Computed values

CdHg5Te6 (space group P3m1), point defect V_Hg^{×} (site 4 of 5), 36-site supercell, all Δμ = 0 relative to the elemental phases by PBEsol+D3 (remark: doubtful: it includes the strain energy of another functional's geometry) -> formation energy E_f 2.0 eV
CdAl4AsP3S (space group Pm) by PET-OMAD-S (machine-learned potential) -> ΔEf -0.6 eV per atom
Ta5CdS12 (space group P-62m), close pair by r²SCAN-L (remark: doubtful: it includes the strain energy of another functional's geometry) -> pair interaction energy E_int (negative values indicate attraction) 0.753 eV
Sr2Pt3Zn6, (10-10)-oriented film, around 13 Å in thickness, indices relative to the ordered structure's axes by r²SCAN-L -> workfunction 3.3 eV
Ru3B (space group Cmcm), (110) surface, 8.0 Å film by r2SCAN -> γ_surf 3.5 J m⁻²
Rh4InSe8 (space group F-43m) by r2SCAN -> DOS within ~0.4 eV of EF 0.554 states/eV per atom
CaLaAgSe3 (space group P21/m) by MACE-MPA-0 (machine-learned potential) -> Voigt–Reuss–Hill shear modulus 17.39 GPa, Young's modulus (Voigt–Reuss–Hill average) 46.03 GPa, ν (Hill average) 0.323, polycrystalline longitudinal elastic wave velocity vl 3.547 km/s, shear sound speed (polycrystalline) 1.813 km/s, Debye temperature from elastic wave velocities 200.6 K
PtCoO2 (space group R-3m), point defect Sn_Co, sublattice concentration 1/7 by HSE06 (remark: doubtful: the average over energy may be far from the value at the Fermi level itself, and can even change the other way) -> DOS within ~0.4 eV of EF 0.218 states/eV per atom
Ce6CoSn2 (space group P-62m) by PBEsol (remark: doubtful) -> total magnetic moment per atom 0.1 μB/atom
Co14Al23Ge (space group P1) by PBEsol -> DOS within ~0.4 eV of EF 0.564 states/eV per atom
cubic Rb3Bi (space group Fm-3m), (110) surface, 6.3 Å film by r2SCAN -> E_vac − E_VBM 2.1 eV
ZrCo3B2 (space group R-3m), vanadium-for-Zr substitution (site 1 of 2), sublattice concentration 1/6 by v2-sregTM -> DOS within ~0.4 eV of EF 0.524 states/eV per atom, spin polarization ratio near the Fermi energy -1.04 %, cell spin magnetic moment 1.015 μ_B, largest on-site spin moment 0.984 μ_B
Y4Co2InGa3 (space group Cm) by PBEsol -> DOS within ~0.4 eV of EF 0.770 states/eV per atom
NaMg2AlSe3S (space group Cm) by HSE06 -> average volume per atom 25 Å³/atom
Hf3Rh4In (space group R-3m) by HSE06 -> DOS within ~0.4 eV of EF 0.513 states/eV per atom
In2GaP2As(010) slab (space group Cm), thickness t = 8.2 Å by SCAN+rVV10 -> electron affinity (EA) 3.9 eV